DFT results

P42/mnm IrO2(100) on R-3c Ga2O3(10-11) | r2SCAN+rVV10 (remark: this method failed a lab check: work of separation) | interfacial work of separation: 2.46 J/m2
PbTe(100) on a MgO(100) substrate | r2SCAN+rVV10 | interfacial work of separation: 0.412 J/m2 | shortest distance across the interface: 3.22 Å | potential step due to the interface dipole: 0.446 eV
Ce(001) on Sr-ended SrZrO3(101) (orthorhombic perovskite structure) | r2SCAN+rVV10 (remark: this method failed a lab check: a work of adhesion's change between two substrates) | interfacial work of separation: 1.16 J/m2 | metal–substrate work of adhesion W_a (not exceeding 2σ_metal): 1.16 J/m2 | contact angle (CA): 102 degrees
CaSO4(010) on a ScTaO4(010) substrate | r2SCAN+rVV10 | interfacial work of separation: 0.836 J/m2 | shortest distance across the interface: 2.30 Å | potential step due to the interface dipole: -0.145 eV